PET-OMAD-S (machine-learned potential) run on Hf3C2N [Immm], (001) surface, 4.9 Å film finished: surface energy γ = 4.22 J/m^2
PET-MAD-S 1.6+D3(BJ) (machine-learned potential) run on InGaS2, two-dimensional (2D) nanosheet (remark: doubtful: the cell and its end members may not have kept one structure) finished: mixing energy relative to isostructural InS and GaS sheets = 12.63 meV per atom
PET-MAD-S 1.6 (machine-learned potential) run on cubic Rb2KScH6 [Fm-3m] finished: longitudinal acoustic velocity (polycrystalline average) = 4.271 km/s, shear sound speed (polycrystalline) = 2.662 km/s, Debye temperature ΘD from the average sound velocity = 330.3 K
MEAM (force field) run on tetragonal MnFeNi [I4mm] finished: incompressibility = 161 GPa
WC run on thenardite (Na2SO4), (010) surface plane, film thickness 9.5 Å (remark: doubtful: it includes the strain energy of another functional's geometry) finished: surface energy γ = 0.44 J/m^2
HSE06 run on (010)-oriented monoclinic ZrSiN2O surface [Cc], film thickness 8.6 Å finished: calculated band gap = 3.67 eV
HSE06@PBE run on (100)-oriented orthorhombic InGaAlAs3 surface [Imm2], film thickness 8.2 Å finished: calculated band gap = 1.60 eV
PBE+U run on (11-20)-oriented O3-NaCoO2 surface, film thickness 7.2 Å finished: EA = 2.73 eV
PBE run on monoclinic In5AlAs6 [Cm] finished: calculated E_LUMO − E_HOMO = 0.000 eV
HSE06 run on trigonal Ga5Al3N3Sb5 [P3m1] finished: calculated band gap = 0.00 eV
rSCAN run on ZnSnI5Br, two-dimensional (2D) nanosheet finished: calculated band gap = 1.22 eV
r2SCAN run on AlB2-type HfB2, B-site O (O_B), 1/16 substitution finished: density of states within about 0.4 eV of the Fermi energy = 0.158 states/eV per atom
r2SCAN run on Ta2W2GeSi7 [Cm] finished: unit-cell parameter a = 7.998 angstrom, b = 4.613 angstrom, c = 9.195 angstrom
rev-vdW-DF2 run on hexagonal SiC [P-6m2], two-dimensional (2D) nanosheet, 1-layer-thick film finished: mean nearest-neighbor separation = 1.786 angstrom, distance between the outermost atomic planes = 0.000 angstrom, unit-cell parameter a = 3.093 angstrom
PBE run on (100)-oriented orthorhombic HfVO4 surface [Cmmm], film thickness 13.1 Å (remark: doubtful: it includes the strain energy of another functional's geometry) finished: surface energy γ = 0.44 J/m^2
MACE-MPA-0 (machine-learned potential) run on monoclinic Pb2SiGeO8 [Pm] finished: E_f = -1.50 eV/atom
PBEsol+D3 run on orthorhombic MgZnO2 [Cmmm] (remark: doubtful: it includes the strain energy of another functional's geometry) finished: ΔH_mix relative to ZnO (P42/mnm) and MgO (P42/mnm) = -3.326 meV per atom
PBE run on VNbC2 [P4/mmm], (110) surface, 8.7 Å film finished: density of states within about 0.2 eV of the Fermi energy = 0.563 states/eV per atom
HSEsol run on Bi2Te3, Bi-site Zn (Zn_Bi) in a sheet, doped with 12.5% zinc finished: calculated max. energy gap near EF = 1.311 eV, calculated E_LUMO − E_HOMO = 0.000 eV
PBEsol run on orthorhombic SiGeO4 [C2221] finished: mean nearest-neighbour (NN) distance of germanium for a coordination number of 4 = 1.744 angstrom
PBEsol run on LaRhSi3 [I4mm], (100) surface, 4.2 Å film finished: E_vac − EF = 4.16 eV
PBE run on (10-10)-oriented hexagonal TaN surface [P-62m], film thickness 7.4 Å finished: density of states within about 0.2 eV of the Fermi energy = 0.372 states/eV per atom
PBE run on tetragonal Rb3NaO12 [I-42m] finished: atomic volume = 18.6 Å³ per atom
HSE06@PBE run on (010)-oriented orthorhombic GeSnO4 surface [Cmmm], film thickness 9.8 Å finished: calculated band gap = 2.43 eV